First-principles data

[PBE] (11-20) InGaAl2N4 surface (P3m1), 4.9 Å film: VBM depth below vacuum = 5.27 eV